Simulation summary

DFT-HSE06 gives Hf₃Se (space group I4̄, #82) a DOS within ~0.4 eV of E_F of 0.477 states/eV per atom.

DFT (LDA) gives a neutral O interstitial in Ga6PAs2Sb3 (space group P3m1) (48-atom cell, from the pure elements) (remark: doubtful: it includes the strain energy of another functional's geometry) a defect formation enthalpy ΔH_f of -1.5 eV.

DFT-r2SCAN predicts that a neutral potassium interstitial (Kᵢ) in Hg₂K₂AsSb (space group P3m1, #156) (24-atom cell, from the pure elements) has a defect formation enthalpy ΔH_f of 0.5 eV.

DFT-HSE06 gives Ru2AlSi (space group P4/mmm) a calculated band-gap energy of 0.0 eV.